Calculated properties

With r²SCAN+rVV10, from the Fermi surface, we obtain for rhombohedral Zr2Se3 (R-3) a mean plasma frequency of 2.79 eV.
Calculations on orthorhombic MgLaSb2 (Pbcm) with r²SCAN, from the Fermi surface yield a mean plasma frequency of 3.34 eV.
Calculations on tetragonal Bi2Mg2K (I4/mmm) with r²SCAN+rVV10, from the Fermi surface yield a mean plasma frequency of 2.91 eV.
With r²SCAN, from the Fermi surface, we obtain for orthorhombic Cu3SeS2 (Cmc2_1) a mean plasma frequency of 4.53 eV.
Calculations on rhombohedral Sn2Te3 (R-3m) with r²SCAN+rVV10, from the Fermi surface yield a mean plasma frequency of 3.84 eV.
With r²SCAN, from the Fermi surface, we obtain for hexagonal BiMg2N (P6_3/mmc) a mean plasma frequency of 6.28 eV.
With r²SCAN+rVV10, from the Fermi surface, we obtain for Sn2AsTe (R-3m) a mean plasma frequency of 6.41 eV.
Calculations on η-Ta2N3 with r²SCAN, from the Fermi surface yield a mean plasma frequency of 2.63 eV.
Calculations on Ta2WB2 (P4/mbm) with r²SCAN, from the Fermi surface yield a mean plasma frequency of 3.27 eV.
With r²SCAN+rVV10, from the Fermi surface, we obtain for Bi3InTe4 (Pm) a mean plasma frequency of 0.98 eV.
With r²SCAN+rVV10, from the Fermi surface, we obtain for monoclinic WTiO4 (C2/m) a mean plasma frequency of 1.75 eV.
With r²SCAN, from the Fermi surface, we obtain for LaNb3O8 (Pmma) a mean plasma frequency of 2.11 eV.
With r²SCAN, from the Fermi surface, we obtain for In3S4 (C2/m) a mean plasma frequency of 3.37 eV.
With r²SCAN, from the Fermi surface, we obtain for hexagonal SnAu2Sb (P6_3/mmc) a mean plasma frequency of 6.46 eV.
Calculations on orthorhombic W3Nb (Immm) with r²SCAN, from the Fermi surface yield a mean plasma frequency of 6.76 eV.
With r²SCAN+rVV10, from the Fermi surface, we obtain for rhombohedral Nb2O3F3 (R-3m) a mean plasma frequency of 3.45 eV.
Calculations on tetragonal Sn2GaGe2 (I4_1/amd) with r²SCAN+rVV10, from the Fermi surface yield a mean plasma frequency of 3.60 eV.
Calculations on HgBiSb (C2/m) with r²SCAN+rVV10, from the Fermi surface yield a mean plasma frequency of 4.72 eV.
Calculations on RbBiO3 (Pm-3m) with r²SCAN+rVV10, from the Fermi surface yield a mean plasma frequency of 2.49 eV.
Calculations on cubic BiTe (Fm-3m) with r²SCAN+rVV10, from the Fermi surface yield a mean plasma frequency of 10.37 eV.
Calculations on Ti4Rh3 (R-3) with r²SCAN, from the Fermi surface yield a mean plasma frequency of 2.88 eV.
Calculations on hexagonal GaCu2Mg (P6_3/mmc) with r²SCAN, from the Fermi surface yield a mean plasma frequency of 7.13 eV.
Calculations on PbBi3 (R-3m) with r²SCAN+rVV10, from the Fermi surface yield a mean plasma frequency of 10.08 eV.
Calculations on hexagonal Hf3Sc (P6_3/mmc) with r²SCAN, from the Fermi surface yield a mean plasma frequency of 3.16 eV.
Calculations on KBa3Hf2Nb2O12 (P-4m2) with r²SCAN+rVV10, from the Fermi surface yield a mean plasma frequency of 2.52 eV.
With r²SCAN+rVV10, from the Fermi surface, we obtain for Hf2Ge3 (Pmmn) a mean plasma frequency of 4.08 eV.
Calculations on ReRuB4 (P-6m2) with r²SCAN, from the Fermi surface yield a mean plasma frequency of 4.14 eV.
Calculations on tetragonal ZnPt4Sc3 (P4/mmm) with r²SCAN, from the Fermi surface yield a mean plasma frequency of 5.60 eV.
Calculations on Mg2HfB6 (P6/mmm) with r²SCAN, from the Fermi surface yield a mean plasma frequency of 4.38 eV.
With r²SCAN, from the Fermi surface, we obtain for tetragonal RuYGeH (P4/nmm) a mean plasma frequency of 2.81 eV.
With r²SCAN, from the Fermi surface, we obtain for 1T-RhTe2 (P-3m1) a mean plasma frequency of 5.37 eV.
With r²SCAN, from the Fermi surface, we obtain for orthorhombic PtGe2 (Pnnm) a mean plasma frequency of 4.30 eV.